First-principles data

crystal, system, method, remark, adsorption energy (negative if bound) [eV]
HCOOH adsorbed on bare TiN(100), "coverage 0.86 per nm², intact", vdW-DF2, "the same calculation in r2SCAN+rVV10 missed its lab check; the program warned about an electronic state; at best metastable, as a reacted form is lower in r2SCAN+rVV10", -0.87